Simulation summary

* Sc2InS in R-3m, (10-14) surface: r2SCAN specific surface energy 0.8 J m-2
* CaCd3O4 in No. 44: r2SCAN r2SCAN-calculated ε_inf 4.59
* NiAl2 (211) in No. 225, non-spin-polarized: r2SCAN specific surface energy 1.5 J m-2
* La3SbN2 in C2/m: r2SCAN volume per atom 24 Å³ per atom
* CeAg2Si2 in No. 139: r2SCAN (remark: the magnetic order is undecided) net spin moment 0.0 μB/atom
* SnIrSe in No. 14: HSE06 calculated min. direct gap 1.37 eV
* Cr4SiSe8 in No. 216: r2SCAN net spin moment 0.0 μB/atom
* Mg2In2Te5 in P-3m1: Boltzmann equation in r²SCAN+rVV10 wave-like tunneling fraction of the lattice thermal conductivity at 300 K from the Boltzmann transport equation with r2SCAN 6.53 %, lattice thermal conductivity anisotropy ratio κ_max/κ_min at 300 K (BTE, r2SCAN) 3.50, lattice thermal conductivity along the least conductive direction at 300 K (BTE, r2SCAN) 0.63 W/(m·K), mean phonon Γ/ω at 300 K (r2SCAN BTE) 5.22 %, mean phonon thermal conductivity κph at 300 K calculated using r2SCAN with van der Waals corrections 1.68 W/(m·K)
* Sc3AlSi2 in No. 63: r2SCAN mean imaginary relative permittivity ε″ due to interband transitions in the 800–2500 nm range 23.6, volume-normalized absorption cross-section of a small spherical particle in water, averaged over λ = 700–1350 nm 7.6 μm² per μm³, volume-normalized absorption cross-section of a small spherical particle in water, averaged over λ = 400–700 nm 14.4 μm² per μm³
* Nb2NiSi2 in Immm: r2SCAN net spin moment 0.0 μB/atom
* Sc7Au2Se2 in No. 44: r2SCAN K0 85 GPa
* Na12Hg in Im-3: Eliashberg theory (on r²SCAN's linear response, with PBEsol's spin-orbit correction) Sommerfeld constant from r2SCAN with any spin-orbit coupling correction included 17.85 mJ/(mol K²), anisotropic Migdal–Eliashberg critical temperature Tc (r²SCAN, SOC-corrected where applicable) 0.0 K, EPC constant λ 0.30, r2SCAN-based isotropic Migdal–Eliashberg critical temperature corrected for spin-orbit interaction where applicable 0.0 K, λ × mean-squared phonon energy from r2SCAN (SOC correction included, if any) 28 meV², logarithmic average phonon frequency ω_log 5.93 meV
* Be2SnSiP4 in I-4: strained cells' stresses (r²SCAN) input longitudinal modulus for the AMSET calculation 172 GPa
* Sc5O6 (11-1) in No. 12: r2SCAN specific surface energy 1.3 J m-2
* Mg2InN in No. 194: r2SCAN resistivity ρ at 300 K 42 micro-ohm cm
* Mo2GaC MAX phase in P63/mmc: r²SCAN, intrinsic part, bands filled at 300 K collinear spin Hall conductivity from r2SCAN with spins parallel to the spin current 32 ħ/e S/cm, σSH (r2SCAN) -196 ħ/e S/cm
* Ag4GeTe4 in No. 63: HSE06 (remark: without spin-orbit coupling) calculated energy gap 0.0 eV
* Cd3MnTe4 in No. 25: r²SCAN+rVV10 mass per unit volume 5.57 g/cm^3, energy above the convex hull of competing phases 9 meV per atom, atomization energy per atom 2.70 eV per atom
* BeCdSn2As4 in No. 121, temperature: 300, mass of: As, mass: 121.8: Boltzmann equation in r²SCAN+rVV10, with As's mass set to 121.8 coherence fraction κC/(κP + κC) at 300 K from r2SCAN BTE calculations with one element's mass modified 0.41 %, Γ_4ph/Γ_total of heat-carrying phonons at 300 K (r2SCAN, BTE, mass of one element changed) 10.6 %, phonon mean free path at 50% cumulative lattice thermal conductivity at 300 K (BTE, r2SCAN, one element's mass changed) 323.7 nm, lattice thermal conductivity along the a axis at 300 K from the Boltzmann transport equation in r2SCAN with the atomic mass of one element changed 14.09 W/(m·K), κl,b (300 K, BTE, r2SCAN, mass substitution on one element) 14.09 W/(m·K), r²SCAN Boltzmann transport lattice thermal conductivity κ_lat along c at 300 K with an artificial mass for one element 11.95 W/(m·K)
* γ-LiAlO2: r2SCAN heat of formation -3.0 eV per atom; vs measured: formation enthalpy = -1188.7 kJ/mol, or -3.0799 eV/atom (γ, 298.15 K, solution calorimetry)
* Mn3GaC in Pm-3m: r2SCAN net spin moment 0.0 μB/atom; vs measured: saturation moment per atom = 0.852 μB (cubic perovskite, ferromagnetic cubic phase)
* ZnIn3AsSe4 in No. 1: HSE06 calculated energy gap 1.7 eV
* chalcopyrite CuInS2: r²SCAN+rVV10 K0 77 GPa; vs measured: bulk modulus = 71.1 GPa (chalcopyrite)
* chalcopyrite MgGeP2, temperature: 300, bands: hse06, carriers: holes, doping: 19: perturbation theory (r²SCAN) high-frequency dielectric constant used as input to AMSET 8.4